First-principles data

DFT-PBEsol run on cubic magnesium monoxide (Fm3̄m) finished: density ρ = 3.588 g cm⁻³, mean nearest-neighbour distance = 2.105 angstrom, unit cell dimension a = 4.210 angstrom, shortest Mg nearest-neighbor distance = 2.105 angstrom [experiment: density = 3.6 g/cm³ (periclase, 298 K), a = 4.216 Å (rocksalt, bulk crystal)]
DFT-PBE run on tetragonal indium metal (I4/mmm), at 2 GPa finished: density ρ = 7.277 g cm⁻³, mean nearest-neighbour distance = 3.303 angstrom, volume change = -4.779 % [experiment: In (A6, I4/mmm) at ambient pressure: density = 7.31 g/cm³ (298 K)]
DFT-PBEsol run on Cr3Si-type triniobium aluminide, -3% biaxial strain in the (001) plane finished: density ρ = 7.735 g cm⁻³, mean nearest-neighbour distance = 2.566 angstrom, smallest first-neighbour distance of niobium = 2.409 angstrom, longest Nb bond length in the first coordination shell = 3.208 angstrom, strain perpendicular to the (001) plane = 2.826 % [experiment: unstrained Nb3Al (Pm-3n): density = 7.2 g/cm³]
DFT-PBEsol run on orthorhombic HFeO₂ (Pmn2₁) finished: density ρ = 5.385 g cm⁻³, mean nearest-neighbour distance = 1.353 angstrom, unit cell dimension a = 2.778 angstrom, unit cell dimension b = 4.203 angstrom, lattice parameter c = 4.693 angstrom, shortest Fe nearest-neighbor distance = 1.890 angstrom [experiment: HFeO2 (phase not stated): density = 4.37 g/cm³]
DFT-PBEsol run on hexagonal magnesium monosulfide (P6₃mc) finished: density ρ = 2.076 g cm⁻³, mean nearest-neighbour distance = 2.445 angstrom, unit cell dimension a = 4.009 angstrom, lattice parameter c = 12.96 angstrom, avg. NN distance at the Mg site (4 neighbors) = 2.447 angstrom [experiment: MgS (NaCl type, Fm-3m): density = 2.66 g/cm³]
DFT-PBE run on rhombohedral Ag₂FCl (R3̄m) finished: density ρ = 6.074 g cm⁻³, mean nearest-neighbour distance = 2.601 angstrom, unit cell dimension a = 3.882 angstrom, lattice parameter c = 16.98 angstrom, avg. NN distance at the Cl site (6 neighbors) = 2.768 angstrom
DFT-PBEsol run on tetragonal HfZr₂Ba₃O₉ (P4/mmm) finished: density ρ = 6.998 g cm⁻³, mean nearest-neighbour distance = 2.253 angstrom, unit cell dimension a = 4.170 angstrom, lattice parameter c = 12.51 angstrom, avg. NN distance at the Hf site (6 neighbors) = 2.079 angstrom
DFT (r2SCAN) run on trigonal Al₂Nb₃W₃C₄ (P3m1) finished: density ρ = 9.984 g cm⁻³, mean nearest-neighbour distance = 2.268 angstrom, unit cell dimension a = 3.075 angstrom, lattice parameter c = 18.93 angstrom, average first-shell bond length around the W site = 2.152 angstrom
rev-vdW-DF2 run on Ge2BiGaS5 (P3m1) finished: density ρ = 5.079 g cm⁻³, mean nearest-neighbour distance = 2.625 angstrom, unit cell dimension a = 3.800 angstrom, lattice parameter c = 15.27 angstrom, average first-shell bond length around the S site = 2.698 angstrom
DFT-PBEsol run on LuTlTe2 (I4/mcm) finished: density ρ = 8.142 g cm⁻³, mean nearest-neighbour distance = 3.071 angstrom, unit cell dimension a = 8.279 angstrom, lattice parameter c = 7.552 angstrom, avg. NN distance at the Lu site (4 neighbors) = 2.910 angstrom [experiment: LuTlTe2 (α-NaFeO2 type, R-3m): density = 7.73 g/cm³ (X-ray density)]
rev-vdW-DF2 run on tetragonal Sn₃CuO₄ (P4mm) finished: density ρ = 5.996 g cm⁻³, mean nearest-neighbour distance = 2.136 angstrom, unit cell dimension a = 3.845 angstrom, lattice parameter c = 9.063 angstrom, avg. NN distance at the Cu site (4 neighbors) = 1.955 angstrom
DFT-PBE run on Cu3CdGe4O8 (Pm) finished: density ρ = 4.345 g cm⁻³, mean nearest-neighbour distance = 1.905 angstrom, unit cell dimension a = 9.010 angstrom, unit cell dimension b = 3.037 angstrom, lattice parameter c = 10.08 angstrom, conventional-cell β = 91.11 degrees
DFT-PBEsol run on orthorhombic GaBiPAs (Pmm2) finished: density ρ = 5.890 g cm⁻³, mean nearest-neighbour distance = 2.500 angstrom, unit cell dimension a = 4.002 angstrom, unit cell dimension b = 4.216 angstrom, lattice parameter c = 6.426 angstrom, avg. NN distance at the Bi site (4 neighbors) = 2.807 angstrom
r2SCAN+rVV10 run on Ga6N5As (R32) finished: density ρ = 5.125 g cm⁻³, mean nearest-neighbour distance = 1.895 angstrom, unit cell dimension a = 5.769 angstrom, average first-shell bond length around the Ga site = 1.873 angstrom
DFT-PBEsol run on cubic NaSi₂ (P4₁32) finished: density ρ = 2.038 g cm⁻³, mean nearest-neighbour distance = 2.613 angstrom, unit cell dimension a = 6.366 angstrom, avg. NN distance at the Na site (8 neighbors) = 3.215 angstrom [experiment: NaSi2 (tetragonal): density = 1.32 g/cm³]
DFT (r2SCAN) run on orthorhombic SnCsI₂Br (Imma), Imma order finished: density ρ = 4.293 g cm⁻³, mean nearest-neighbour distance = 3.265 angstrom, unit cell dimension a = 8.539 angstrom, unit cell dimension b = 12.47 angstrom, lattice parameter c = 8.507 angstrom
DFT-PBEsol run on monoclinic CoTi₇Si₈ (Pm) finished: density ρ = 4.553 g cm⁻³, mean nearest-neighbour distance = 2.450 angstrom, unit cell dimension a = 6.317 angstrom, unit cell dimension b = 3.637 angstrom, lattice parameter c = 9.823 angstrom, conventional-cell β = 91.24 degrees
DFT-PBEsol run on Sc2GaAlN4 (P4/mmm) finished: density ρ = 4.935 g cm⁻³, mean nearest-neighbour distance = 2.137 angstrom, unit cell dimension a = 3.060 angstrom, lattice parameter c = 8.717 angstrom, avg. NN distance at the Ga site (6 neighbors) = 2.194 angstrom
DFT-PBEsol run on tetragonal Ge₂STe (P4/mmm) finished: density ρ = 5.579 g cm⁻³, mean nearest-neighbour distance = 2.831 angstrom, unit cell dimension a = 4.003 angstrom, lattice parameter c = 5.662 angstrom, avg. NN distance at the Ge site (6 neighbors) = 2.831 angstrom
PBE+D3(BJ) run on orthorhombic TaW₃S₆Se₂ (Imm2) finished: density ρ = 8.187 g cm⁻³, mean nearest-neighbour distance = 2.436 angstrom, unit cell dimension a = 3.226 angstrom, unit cell dimension b = 24.39 angstrom, lattice parameter c = 5.583 angstrom, avg. NN distance at the Ta site (6 neighbors) = 2.446 angstrom
DFT-PBE run on Pt8In2Bi (P4/mmm) finished: density ρ = 16.83 g cm⁻³, mean nearest-neighbour distance = 2.846 angstrom, unit cell dimension a = 4.047 angstrom, lattice parameter c = 12.05 angstrom, avg. NN distance at the Bi site (8 neighbors) = 2.837 angstrom
rVV10 run on MoPtSe4 (P2/m) (remark: not the ground state) finished: density ρ = 7.536 g cm⁻³, mean nearest-neighbour distance = 2.577 angstrom, unit cell dimension a = 5.583 angstrom, unit cell dimension b = 3.612 angstrom, lattice parameter c = 6.633 angstrom, conventional-cell β = 91.12 degrees
DFT-PBE run on simple cubic elemental silicon finished: density ρ = 2.870 g cm⁻³, mean nearest-neighbour distance = 2.533 angstrom, unit cell dimension a = 2.533 angstrom, avg. NN distance at the Si site (6 neighbors) = 2.533 angstrom [experiment: Si (cubic, Fd-3m): density = 2300 kg/m³]
DFT-PBEsol run on rhombohedral MoCrN₂ (R3̄m) (remark: not the ground state) finished: density ρ = 7.902 g cm⁻³, mean nearest-neighbour distance = 2.070 angstrom, unit cell dimension a = 2.926 angstrom, lattice parameter c = 14.96 angstrom, avg. NN distance at the Cr site (6 neighbors) = 2.038 angstrom